Calculated properties

Formula & Case & Functional & Remark & Zn 2p3/2 CLS relative to the substrate component [eV] \\
\hline
hydroxylated wurtzite ZnO(0001) surface with 5.6 OH per nm² in bridge sites & surface Zn atom (bonded to 5 O; 1.1 Å below the adsorbate-free surface's top heavy atom; one of 2 alike) beside intact adsorbed SiMe3(NMe2), at a coverage of 0.92/nm² & HSE06 ΔSCF on r2SCAN+rVV10 geometries & its lab check passed, but had no case like this; the slab has an unscreened polarization field; the slab's own field lowers the top's lines by roughly 0.2 eV against the substrate's; a bond of the surface opens & 0.22 \\